{"formula": "HfO2 (polar orthorhombic Pca2₁) doped with Ca on 3.12% of the cation sublattice and charge-balanced by vacancies on 1.56% of O sites", "case": "clamped to the polar phase's (111) plane at 0% biaxial strain, in its own lowest orientation, one quasi-random Hf31CaO63 cell", "xc": "GGA-PBEsol", "remark": "not checked against measurements", "total energy relative to the ferroelectric orthorhombic (Pca2_1) film [meV per formula unit]": 0.0}
{"formula": "Pca2₁ Hf0.5Zr0.5O2", "case": "clamped to the polar phase's (111) plane at -2% biaxial strain, in its own lowest orientation, one quasi-random Hf16Zr16O64 cell", "xc": "HSE06 on r2SCAN+rVV10 geometries", "remark": "not checked against measurements", "total energy relative to the ferroelectric orthorhombic (Pca2_1) film [meV per formula unit]": -0.4}
{"formula": "ZrO2 in the tetragonal P42/nmc phase with 6.25% cerium substitution on the cation sublattice", "case": "clamped to the polar phase's (111) plane at -3% biaxial strain, in its own lowest orientation, one quasi-random Zr30Ce2O64 cell", "xc": "r2SCAN+rVV10", "remark": "this method missed its lab check; the tetragonal cell is distorted, and is tetragonal only on average", "total energy relative to the ferroelectric orthorhombic (Pca2_1) film [meV per formula unit]": -36.8}
{"formula": "Y-substituted m-phase ZrO2 (P21/c) with an Y cation fraction of 6.25% and a compensating O-vacancy fraction of 1.56%", "case": "clamped to the polar phase's (001) plane at +3% biaxial strain, in its own lowest orientation, one quasi-random Zr30Y2O63 cell", "xc": "GGA-PBEsol", "remark": "not checked against measurements", "total energy relative to the ferroelectric orthorhombic (Pca2_1) film [meV per formula unit]": -104.8}